Calculations on an ordered monolayer of the phosphonic acid C6H7O3P (R-PO(OH)2 → RPO3H* + ½ H2, R = phenyl) on clean W(110) single-crystal surface (coverage 4.04 molecules nm⁻², 2 per surface cell) with r²SCAN+rVV10 on rev-vdW-DF2 geometries (remark: this kind of calculation missed its lab check; such changes were mostly too negative) yield a work function change upon coating of -3.22 eV. With rev-vdW-DF2, we obtain for an ordered monolayer of the sulfonic acid C8H18O3S (R-SO3H → RSO3* + H*, R = octyl, H* on a surface anion) on bare monoclinic ZrO2(-111) substrate (coverage 4.51 molecules nm⁻², 2 per surface cell) (remark: this kind of calculation missed its lab check; such changes were mostly too negative) a work function shift ΔΦ on coating (vacuum-level step, excluding band bending) of -0.48 eV. With BEEF-vdW on rev-vdW-DF2 geometries, we obtain for an ordered monolayer of the amine C4H11N (R-NH2 → RNH2*, R = butyl) on clean α-Al2O3(0001) surface (coverage 5.11 molecules nm⁻², 1 per surface cell) (remark: this kind of calculation missed its lab check; such changes were mostly too negative) a work function shift ΔΦ on coating (vacuum-level step, excluding band bending) of -3.71 eV. Calculations on an ordered monolayer of the phosphonic acid C12H27O3P (R-PO(OH)2 → RPO3* + H2, R = dodecyl) on clean Cu(111) single-crystal surface (coverage 4.55 molecules nm⁻², 1 per surface cell) with rev-vdW-DF2 (remark: this kind of calculation missed its lab check; such changes were mostly too negative) yield a work function change upon coating of -1.17 eV. With rev-vdW-DF2, we obtain for an ordered monolayer of the aminosilane C22H49NSi (O-H* + R-SiMe2(NMe2) → O-SiMe2R* + HNMe2, R = octadecyl) on hydroxylated α-quartz SiO2(0001) (9.7 geminal silanols/nm²) (coverage 1.95 molecules nm⁻², 2 per surface cell) (remark: this kind of calculation missed its lab check; such changes were mostly too negative) a work function shift ΔΦ on coating (vacuum-level step, excluding band bending) of -0.90 eV. With BEEF-vdW on rev-vdW-DF2 geometries, we obtain for an ordered monolayer of the thiol C11H24S (R-SH → RS* + H*, R = undecyl, H* on a surface anion) on clean TiO2 anatase (101) (coverage 3.45 molecules nm⁻², 2 per surface cell) (remark: this kind of calculation missed its lab check; such changes were mostly too negative; protons moved, so the layer isn't quite the equation's product) a work function shift ΔΦ on coating (vacuum-level step, excluding band bending) of -1.06 eV. Calculations on an ordered monolayer of the phosphonic acid C12H27O3P (R-PO(OH)2 → RPO3H* + ½ H2, R = dodecyl) on clean Mo(110) single-crystal surface (coverage 4.09 molecules nm⁻², 2 per surface cell) with BEEF-vdW on rev-vdW-DF2 geometries (remark: this kind of calculation missed its lab check; such changes were mostly too negative) yield a work function change upon coating of -2.37 eV. Calculations on an ordered monolayer of the alcohol C18H38O (R-OH → RO* + H*, R = octadecyl, H* on a surface anion) on bare monoclinic HfO2(-111) (4.58 molecules per nm², 2 per cell) with BEEF-vdW on rev-vdW-DF2 geometries (remark: this kind of calculation missed its lab check; such changes were mostly too negative; protons moved, so the layer isn't quite the equation's product) yield a work function shift ΔΦ on coating (vacuum-level step, excluding band bending) of -1.75 eV. Calculations on an ordered monolayer of the sulfonic acid C12H26O3S (R-SO3H → RSO3* + H*, R = dodecyl, H* on a surface anion) on bare monoclinic WO3(001) substrate (coverage 1.84 molecules nm⁻², 1 per surface cell) with r²SCAN+rVV10 on rev-vdW-DF2 geometries (remark: this kind of calculation missed its lab check; such changes were mostly too negative; protons moved, so the layer isn't quite the equation's product) yield a work function shift ΔΦ on coating (vacuum-level step, excluding band bending) of -0.61 eV. Calculations on an ordered monolayer of the thiol C8H18S (R-SH → RS* + ½ H2, R = octyl) on bare Au(111) (3.92 molecules per nm², 2 per cell) with r²SCAN+rVV10 on rev-vdW-DF2 geometries (remark: this kind of calculation missed its lab check; without the metal adatoms that real thiolates bind; such changes were mostly too negative; without the herringbone reconstruction) yield a work function change upon coating of -1.29 eV. Calculations on an ordered monolayer of the carboxylic acid C9H18O2 (R-COOH → RCOO* + H*, R = octyl, H* on a surface anion) on bare (111) surface of Cu2O (coverage 3.23 molecules nm⁻², 1 per surface cell) with rev-vdW-DF2 (remark: this kind of calculation missed its lab check; such changes were mostly too negative; a non-stoichiometric surface may be more stable; protons moved, so the layer isn't quite the equation's product; includes a rearrangement of the surface) yield a work function shift ΔΦ on coating (vacuum-level step, excluding band bending) of -1.41 eV. Calculations on an ordered monolayer of the carboxylic acid C11H5F17O2 (R-COOH → RCOO* + ½ H2, R = 1H,1H,2H,2H-perfluorodecyl) on bare (100) surface of TiN (coverage 2.8 molecules nm⁻², 1 per surface cell) with BEEF-vdW on rev-vdW-DF2 geometries (remark: this kind of calculation missed its lab check; such changes were mostly too negative) yield a work function change upon coating of 1.00 eV. Calculations on an ordered monolayer of the amine C6H7N (R-NH2 → RNH2*, R = phenyl) on clean Co(0001) single-crystal surface (coverage 3.17 molecules nm⁻², 1 per surface cell) with BEEF-vdW on rev-vdW-DF2 geometries (remark: this kind of calculation missed its lab check; such changes were mostly too negative) yield a work function change upon coating of -1.84 eV. Calculations on an ordered monolayer of the carboxylic acid C19H38O2 (R-COOH → RCOO* + ½ H2, R = octadecyl) on clean Ir(111) single-crystal surface (coverage 5.24 molecules nm⁻², 1 per surface cell) with optB88-vdW on rev-vdW-DF2 geometries (remark: this kind of calculation missed its lab check; such changes were mostly too negative; noisy by about 0.05 eV) yield a work function change upon coating of -2.33 eV.